Task: estimate the rev-vdW-DF2 result for CH3CHCH3(ads) → CH3CHCH2(ads) + H(ads) on Si-terminated C54-phase TiSi2(111) (remark: this method missed its lab check).
Answer: activation energy (Ea) relative to the adsorbed reactant state 1.34 eV

Q: What does DFT-r2SCAN give for an O atom (bonded to 1 In and 2 Ga at 1.86 to 2.06 Å) in amorphous InGaZnO4 of low density (5.53 g/cm³) (defect-free, quenched sample 3) (remark: such values missed their lab check; a learned potential made the glass)?
A: The ¹⁷O quadrupolar coupling constant C_Q is 4.32 MHz and the quadrupolar asymmetry parameter ηQ is 0.34.

Task: estimate the HSE06//r²SCAN+rVV10 result for hydroxylated monoclinic HfO2(001), with 7.6 bridging OH per nm², after replacing 0.9 OH per nm² by F (1.05 nm² cell).
Answer: HOMO level of the slab's upper half relative to vacuum -7.99 eV and vacuum-referenced CBM projected on the upper half of the slab -2.01 eV

Task: estimate the r²SCAN+rVV10 result for GeH4 adsorbed on Si(100)-(2×1), with one OH and one H on each dimer, and every OH on the same side of the row (coverage 0.85 per nm², intact).
Answer: distortion energy of the surface on adsorption 0.02 eV, adsorbate strain energy (distortion/interaction analysis) 0.00 eV, adsorbate-surface interaction energy relative to the deformed fragments -0.27 eV, non-local van der Waals contribution to the adsorption energy -0.16 eV, ΔZPE of adsorption 0.04 eV and highest harmonic wavenumber of the adsorbate 2183 1/cm

Q: What does transition-state theory on r²SCAN+rVV10 give for Mo(CO)6 adsorbed on a full inhibitor layer of methanesulfonic acid (bound by MeSO3H → CH3SO3* + ½ H2; 5.9 per nm²) on pristine Mo(110) (in-plane cell area 1.54 nm², pressure of the gas 10 Pa) (remark: not checked against measurements; with estimated vibrations)?
A: The log10(equilibrium coverage) of the molecularly adsorbed species at 250 °C, as a fraction of sites and with reactions neglected is -8.6.

Task: estimate the r²SCAN+rVV10 result for a C atom (bonded to 3 H and C; one of 2 alike) of gaseous chlorodiethylaluminium (AlEt2Cl) (in the isolated-molecule limit).
Answer: bond distance R(C–H) 1.09 Å and carbon–carbon bond length 1.53 Å

Q: What does transition-state theory on rev-vdW-DF2//r²SCAN+rVV10 (no better than guessing on published processes) give for the initial uptake of methoxo(methyl)bis(methylcyclopentadienyl)hafnium after the inhibitor aniline (100 Pa; a full layer wherever it stays) on clean tungsten (110) versus OH-terminated amorphous SiO2 (4.1 OH/nm²) (precursor partial pressure 10 Pa) (remark: this method missed its lab check on sticking probabilities; first steps on ideal surfaces, not a film's selectivity; one patch of a glass that a learned potential made; the reference surface relaxed to a lower form; the slab has a lower form; this approach missed its lab check on selectivity; uptake on W(110) may be too high)?
A: The log10(R_W(110)/R_SiO2) for uptake at 150 °C is -4.5, the log10(R_W(110)/R_SiO2) for uptake at 250 °C is -4.3 and the log10(R_W(110)/R_SiO2) for uptake at 350 °C is -3.7.

Q: What does LAK give for Zr3AlN (Cmcm) (r2SCAN structure, axes a < c < b)?
A: The ρ₀λ product along a (constant mean free path approximation) is 8.29 ×10⁻¹⁶ Ω m², the ρλ along the b axis at constant λ is 56.8 ×10⁻¹⁶ Ω m², the ρ₀λ product along c (constant mean free path approximation) is 20.1 ×10⁻¹⁶ Ω m² and the constant-mean-free-path ρλ (harmonic mean over the three principal axes) is 16.0 ×10⁻¹⁶ Ω m².

Q: What does optB88-vdW//rev-vdW-DF2 give for Al(iPr-amd)(CH3) adsorbed on Al-terminated θ-CuAl2(001) (iPr-amd: N,N'-diisopropylacetamidinate) (remark: the same calculation in rev-vdW-DF2 missed its lab check)?
A: The formation energy ΔEf with respect to solid aluminum and gaseous CH4, NH3 and H2 is 4.82 eV.

Q: What does PBEsol on r²SCAN geometries give for an extra Zn atom in organosilicate glass (SiCOH) with one methyl group to each Si (mean over cells' lowest sites) (remark: not checked against measurements; the glass is a bond-switching model)?
A: The (2+/0) charge transition level above the VBM is 1.59 eV.

Q: What does transition-state theory on r²SCAN+rVV10 give for the reaction [C2H5S]* + Hf(NMe2)4 → NMe2* + [C2H5S]Hf(NMe2)3 (Hf(NMe2)4 = tetrakis(dimethylamido)hafnium) at a full inhibitor layer of ethanethiol (bound by EtSH → C2H5S* + ½ H2; 6.3 per nm²), less one molecule per cell, on pristine Ru(0001) (in-plane cell area 1.57 nm², pressure of the gas 10 Pa) (remark: not checked against measurements; from a constrained structure, not a true saddle; the final products' energy is unknown; with estimated vibrations)?
A: The log10 of the net turnover frequency in s⁻¹ at 150 °C, neglecting competing reactions is -37.4, the log10 of the net turnover frequency in s⁻¹ at 250 °C, neglecting competing reactions is -31.5 and the log10 of the net turnover frequency in s⁻¹ at 350 °C, neglecting competing reactions is -27.5.

Task: estimate the PBE0-D3(BJ)//ωB97X-D3(BJ) result for the dissociation of an isolated WH2Cl2 molecule into WH2Cl and Cl⁻ upon capture of a free electron (remark: not checked against measurements).
Answer: minimum energy thermochemically required for the reaction at 0 K 0.92 eV

Task: estimate the rev-vdW-DF2 result for cleavage of CHNH2* into NH2* and CH* on γ-TiAl(110) terminated by Al (remark: this method missed its lab check).
Answer: activation energy (Ea) relative to the adsorbed reactant state 0.50 eV

Q: What does one-shot HSE06 on r²SCAN+rVV10 orbitals and geometries give for a substrate-free ZrO2 film 5 cation layers thick, cut parallel to the (111) plane of the non-polar Pbcn crystal (O exchanged for NH on both surfaces at 2 per 48 Å² each, indexed to lattice parameters 5.0, 5.6 and 5.2 Å) (remark: not checked against measurements; the Pbcn crystal isn't quite a minimum; it may have no barrier to the lower form; sensitive to the arrangement of H; only metastable; the k-mesh can miss a band edge)?
A: The IP (average of both sides) is 6.49 eV, the E_vac − E_CBM averaged over both faces is 2.05 eV and the computed Eg (counting any surface states) is 4.4 eV.

Q: What does r²SCAN ΔSCF on r²SCAN+rVV10 geometries give for an N atom (bonded to 2 C, and to Si of the surface) of intact adsorbed pyridine on bare CoSi2(111), ending in a Si-Co-Si trilayer (coverage 0.91 per nm²) (remark: not checked against measurements)?
A: The core-level N 1s binding-energy shift (relative to N bonded to 2 C in gaseous pyridine, after adding the adsorbate-free surface's work function) is 0.46 eV, the initial-state part of the N 1s shift (relative to N bonded to 2 C in gaseous pyridine, after adding the adsorbate-free surface's work function) is 3.75 eV and the final-state (screening) part of the N 1s shift (relative to N bonded to 2 C in gaseous pyridine, after adding the adsorbate-free surface's work function) is -3.29 eV.

Task: estimate the r²SCAN-D4/SMD//B3LYP-D4 result for the aqueous cleavage of the Si-Si bond of SiH2(OH)-SiH2SiH3 (a cluster model of silicon) by HF (3 further explicit waters, etchant at 1 mol/L, associative path) (remark: this method missed its lab check; the change with temperature is unreliable).
Answer: log10(k_Eyring/s⁻¹) per bond at 80 °C with 1 mol/L etchant 0.8